{"formula": "PdSi", "sg": "P213", "xc": "MACE-MPA-0 (machine-learned potential)", "E_f [eV/atom]": -0.4, "experimental value": "PdSi (Pnma): formation enthalpy = -57.7 kJ/mol (298 K)"}
{"formula": "TiHf2NbO8", "sg": "Cmm2", "xc": "PBEsol", "E_f [eV/atom]": -3.2}